Computed values

Task: estimate the r²SCAN+rVV10//rev-vdW-DF2 result for CH₃CH(CH₃)CH(CH₃)CH₃* on Al/Ru-terminated RuAl(110) (remark: the same calculation in rev-vdW-DF2 missed its lab check on binding energies; the slab's lower magnetic state isn't used).
Answer: harmonic free energy of adsorption at 10 Pa (200 °C) 0.31 eV, harmonic free energy of adsorption at 10 Pa (300 °C) 0.56 eV and harmonic free energy of adsorption at 10 Pa (400 °C) 0.81 eV

Q: What does optB88-vdW//rev-vdW-DF2 give for Al(N(CH3)2)2(dmap) adsorbed on Al-terminated NiAl(100) (dmap: 1-dimethylamino-2-propoxide) (remark: the same calculation in rev-vdW-DF2 missed its lab check on binding energies)?
A: The harmonic free energy of adsorption at 10 Pa (200 °C) is -1.82 eV, the harmonic free energy of adsorption at 10 Pa (300 °C) is -1.48 eV and the harmonic free energy of adsorption at 10 Pa (400 °C) is -1.15 eV.